CrSe (Cccm) was studied in r²SCAN+rVV10, where its density equals 4.92 g/cm³, its energy above competing phases equals 171 meV/atom and its cohesive energy equals 3.78 eV/atom. Measurements on CrSe (hexagonal, P63/mmc) find a density of 6.1 g/cm³ (298 K).
NaMn2AuP2 (I4mm) was studied in r²SCAN+rVV10, where its density equals 5.42 g/cm³, its energy above competing phases equals 17 meV/atom and its cohesive energy equals 3.70 eV/atom.